Calculated properties

Compound & Symmetry & Case & Theory & Remark & Result \\
\hline
Ta2As & Pnnm & (100) surface, ending in half a plane of As over TaAs, Ta, Ta, Ta2As, Ta, Ta, Ta2As, Ta, Ta, TaAs and 2 As & r2SCAN & - & mean of the two principal surface stresses (tension positive) 2.2 N/m \\
CaTi2O5 & Pbam & interstitial Ti & r²SCAN with HSE06 band edges & further charges may be stable & E$_{ZPL}$ (hole capture, initial charge +3) 2.82 eV; lattice relaxation energy for hole capture by the +3 charge state 1.07 eV; PL band maximum ħω_max for radiative capture of a VBM hole in charge state +3 1.75 eV; photoluminescence linewidth at room temperature for recombination of a valence-band hole with the defect in charge state +3 0.65 eV \\
Mg$_2$SnGeN$_4$ & Pmn2$_1$ & Nd incorporated on the Mg sublattice (Nd$_\text{Mg}$), atomic chemical potentials pinned by the products of host decomposition & r²SCAN with HSE06 band edges & - & defect formation enthalpy with the Fermi energy at midgap 1.14 eV \\
C$_{22}$H$_{20}$CuN$_4$O$_6$ & P-1 & (110) surface plane, H (out of C$_2$H) termination above 2 H (out of C$_2$H$_3$), C (out of CH$_2$), H (out of OH$_2$), OH (out of OH$_2$), C, C, H, O, 2 H (out of CH$_2$), C$_2$H (out of C$_2$H$_3$), C$_2$H, 2 C (out of C$_2$H) and CN, from the bulk band edges & r²SCAN+rVV10 & - & IP 5.23 eV \\
Ca$_4$Ta$_2$O$_9$ & P2$_1$/c & Ta-on-Ca antisite (Ta$_\text{Ca}$), Wyckoff position 2d (0.5, 0, 0.5), growth conditions most favorable for the defect & r²SCAN with HSE06 band edges & further charges may be stable & formation energy at the VBM for charge state +3 -12.46 eV; formation energy at the VBM for charge state +2 -7.77 eV; formation energy at the VBM for charge state +1 -2.91 eV; formation energy at the VBM for charge state 0 2.06 eV; formation energy at the VBM for charge state -2 13.36 eV \\
HfO2 & Pca21 & Si on Hf's site next to Ta on Hf's site & HSE06 & the host may rearrange around Si_Hf–Ta_Hf(+3); shallow levels aren't counted & upper limit of the stable charge-state range 3 e \\
ordered Ge$_{0.4375}$Si$_{0.5625}$ & P1 & (120) surface plane, Ge$_3$Si$_5$ termination above Ge$_4$Si$_4$, from the bulk band edges & HSE06 & - & IP 5.06 eV \\
Sr$_2$Bi$_3$ & Pnna & (110) surface plane, Bi termination above Bi and Bi & r²SCAN+rVV10 & - & mean of the two principal surface stresses (tension positive) 0.5 N/m \\